Computed values

| compound | system | method | remark | result |
|---|---|---|---|---|
| OH⁻-mediated scission of the Si–Sb bond in SiF₃–SbH₂ in water (Si:Sb cluster model) | 3 further explicit waters, etchant at 1 mol/L, associative path | ωB97M-V/C-PCM//B3LYP-D4 | this method missed its lab check; the change with temperature is unreliable | common logarithm of the transition-state theory (TST) rate per bond per second in 1 molar etchant at 80 °C 5.0 |
| aqueous-phase hydrolysis of the Zr-O linkage by H₃O⁺ in the Zr(OH)₃-OZr(OH)₃ cluster representing ZrO₂ | 3 further explicit waters, etchant at 1 mol/L, hydrolysis | r2SCAN-D4/SMD//B3LYP-D4 | this method missed its lab check; the change with temperature is unreliable; the metal has fewer neighbors than in many solids, so may react far more easily than its film; the metal may hold too few waters; ωB97M-V's barriers on metals are below measured ones; forms with a further bridge, which can be much lower, were left out | common logarithm of the transition-state theory (TST) rate per bond per second in 1 molar etchant at 80 °C 5.9; common logarithm of the transition-state theory (TST) rate per bond per second in 1 molar etchant at 160 °C 7.0 |
| splitting of GeH(OH)₂-SiH₃ (model cluster for SiGe) at its Ge–Si bond by the HF₂⁻ anion together with the NH₄⁺ cation in aqueous medium | 3 further explicit waters, etchant at 1 mol/L, its parts already together, associative path | PBE0-D3(BJ)/SMD//B3LYP-D4 | this method missed its lab check; the change with temperature is unreliable; ωB97M-V's barriers for Ge and SiGe are far above those from measured etch rates | log10 of the Eyring rate constant per bond (s⁻¹) at 80 °C and 1 M preassociated etchant -10.4 |
| aqueous-phase hydrolysis of the Ta-O linkage by water in the TaO(OH)₂-OTaO(OH)₂ cluster representing Ta₂O₅ | 4 further explicit waters, in pure water, hydrolysis | r2SCAN-D4/SMD//B3LYP-D4 | this method missed its lab check; the change with temperature is unreliable; the metal has fewer neighbors than in many solids, so may react far more easily than its film; the metal may hold too few waters; ωB97M-V's barriers on metals are below measured ones; forms with a further bridge, which can be much lower, were left out | base-10 logarithm of the per-bond Eyring rate (s⁻¹) in neat water at 80 °C 3.2; base-10 logarithm of the per-bond Eyring rate (s⁻¹) in neat water at 160 °C 4.9 |
| cleavage of the Ge–Ge bond in GeH₂(GeH₃)-GeH₃ (Ge cluster model) by F⁻ in aqueous solution | no further explicit waters, etchant at 1 mol/L, direct path with no adduct | ωB97M-V/C-PCM//B3LYP-D4 | this method missed its lab check; the change with temperature is unreliable; rough, as its top isn't a saddle; with so few waters the barrier may be far off; ωB97M-V's barriers for Ge and SiGe are far above those from measured etch rates | common logarithm of the transition-state theory (TST) rate per bond per second in 1 molar etchant at 80 °C 3.2 |
| breaking of the Ge-O bond in a cluster model of GeO₂, Ge(OGeH₃)(OH)₂-OGeH₃, on reaction with OH⁻ in the aqueous phase | 3 further explicit waters, etchant at 1 mol/L, associative path | ωB97M-V/C-PCM//B3LYP-D4 | this method missed its lab check; the change with temperature is unreliable | common logarithm of the transition-state theory (TST) rate per bond per second in 1 molar etchant at 80 °C 7.2 |
| low-k OSG hydrolysis in water with NH₃ assisting (cluster Si(CH₃)₂(OH)-OSi(OH)₃, Si-O bond broken) | 3 further explicit waters, etchant at 1 mol/L, associative path | ωB97M-V/C-PCM//B3LYP-D4 | this method missed its lab check; the change with temperature is unreliable | common logarithm of the transition-state theory (TST) rate per bond per second in 1 molar etchant at 80 °C -2.8 |
| the aqueous cleavage of the Al-O bond of Al(OH)F(H2O)-OAl(OH)2(H2O) (a cluster model of Al2O3) by H3PO4 | 3 further explicit waters, etchant at 1 mol/L, a path on which the metal first binds the new group | LC-ωPBE-D3(BJ)/SMD//B3LYP-D4 | this method missed its lab check; the change with temperature is unreliable; the metal has fewer neighbors than in many solids, so may react far more easily than its film; the metal may hold too few waters; ωB97M-V's barriers on metals are below measured ones; forms with a further bridge, which can be much lower, were left out | common logarithm of the transition-state theory (TST) rate per bond per second in 1 molar etchant at 80 °C 3.8; common logarithm of the transition-state theory (TST) rate per bond per second in 1 molar etchant at 160 °C 5.3 |
| H₂F₃⁻-mediated cleavage of the Si-O bond of Si(OH)F₂-OH in water | 3 further explicit waters, etchant at 1 mol/L, associative path | DLPNO-CCSD(T)/CBS//B3LYP-D4 plus ωB97M-V/SMD solvation | this method missed its lab check; the change with temperature is unreliable | common logarithm of the transition-state theory (TST) rate per bond per second in 1 molar etchant at 80 °C 6.2 |
| aqueous Si(GeH₃)(OH)₂-GeH₃ + HF reaction (Si–Ge cleavage, SiGe cluster model) | 6 further explicit waters, etchant at 1 mol/L, associative path | PBE0-D3(BJ)/SMD//B3LYP-D4 | this method missed its lab check; the change with temperature is unreliable; ωB97M-V's barriers for Ge and SiGe are far above those from measured etch rates | common logarithm of the transition-state theory (TST) rate per bond per second in 1 molar etchant at 80 °C 2.6 |
| Hf-O bond-breaking reaction in wet etching of Hf silicate by aqueous HCl (cluster model Hf(OSiH₃)₂(OH)-OSiH₃) | 3 further explicit waters, etchant at 1 mol/L, its parts already together, a path on which the metal first binds the new group | ωB97M-V/C-PCM//B3LYP-D4 | this method missed its lab check; the change with temperature is unreliable; the metal has fewer neighbors than in many solids, so may react far more easily than its film; the metal may hold too few waters; ωB97M-V's barriers on metals are below measured ones; forms with a further bridge, which can be much lower, were left out | log10 of the Eyring rate constant per bond (s⁻¹) at 80 °C and 1 M preassociated etchant 3.7 |
| the aqueous cleavage of the Si-N bond of Si(NH2)3-NH2 (a cluster model of silicon nitride) by water | no further explicit waters, etchant at 1 mol/L, associative path | LC-ωPBE-D3(BJ)/SMD//B3LYP-D4 | this method missed its lab check; the change with temperature is unreliable; ωB97M-V's Si-N barriers are far below those from measured etch rates | base-10 logarithm of the per-bond Eyring rate (s⁻¹) in neat water at 80 °C -2.5; base-10 logarithm of the per-bond Eyring rate (s⁻¹) in neat water at 160 °C -0.4 |
| Si–N bond-breaking reaction of Si(NH₂)F₂-N(SiH₃)₂ (a cluster representing silicon nitride) with HF and HCl in water | 3 further explicit waters, etchant at 1 mol/L, its parts already together, associative path | ωB97M-V/C-PCM//B3LYP-D4 | this method missed its lab check; the change with temperature is unreliable; a structure keeps a stray imaginary mode; probably overstates the barrier, as another protonated group would leave first; ωB97M-V's Si-N barriers are far below those from measured etch rates | log10 of the Eyring rate constant per bond (s⁻¹) at 80 °C and 1 M preassociated etchant 8.2 |
| the aqueous cleavage of the Al-P bond of AlCl2(H2O)-PH2 (a cluster model of AlP) by HF | 3 further explicit waters, etchant at 1 mol/L, a path on which the metal first binds the new group | DLPNO-CCSD(T)/CBS//B3LYP-D4 plus ωB97M-V/SMD solvation | this method missed its lab check; the change with temperature is unreliable; the metal has fewer neighbors than in many solids, so may react far more easily than its film; the metal may hold too few waters; ωB97M-V's barriers on metals are below measured ones | common logarithm of the transition-state theory (TST) rate per bond per second in 1 molar etchant at 80 °C 4.4 |
| Si–N bond cleavage by aqueous HF₂⁻ in the silicon nitride cluster model Si(OH)₃-NH₂ | 4 further explicit waters, etchant at 1 mol/L, associative path | ωB97M-V/C-PCM//B3LYP-D4 | this method missed its lab check; the change with temperature is unreliable; ωB97M-V's Si-N barriers are far below those from measured etch rates | common logarithm of the transition-state theory (TST) rate per bond per second in 1 molar etchant at 80 °C 7.0 |
| aqueous-phase Si–H bond breaking induced by NH₂O⁻ in the SiH(GeH₃)₂–H cluster representing SiGe | 3 further explicit waters, etchant at 1 mol/L, associative path | ωB97M-V/C-PCM//B3LYP-D4 | this method missed its lab check; the change with temperature is unreliable | common logarithm of the transition-state theory (TST) rate per bond per second in 1 molar etchant at 80 °C 1.4 |